DFT results

Q: What does PBEsol give for Bi3SbS4O4 (Amm2) (remark: doubtful: the cell and its end members may not have kept one structure)?
A: The energy of mixing from BiSO and SbSO in the I4/mmm structure is -4.455 meV/atom.